Computed values

formula	symmetry	case	theory	⟨d(S–Si)⟩ over 3 Si neighbors of the defect S [Å]
4H-SiC	P63mc	As on Si's site next to S on C's site, 4H polytype, charge +1, C3v symmetry	PBEsol at r²SCAN's lattice	2.149